Crystal & Space group & Case & Theory & Theoretical smallest direct gap [eV] \\
\hline
Rb2AgF3 & Immm & - & r2SCAN+SOC & 2.633 \\
SiGe & P-3m1 & biaxially strained by -1.5% in the (0001) plane & M05 & 1.834 \\
AgAlSeTe & I2$_{1}$2$_{1}$2$_{1}$ & - & SOGGA & 0.990 \\
silver metagermanate (Ag$_{2}$GeO$_{3}$) & Cc & - & HSE06 & 2.013 \\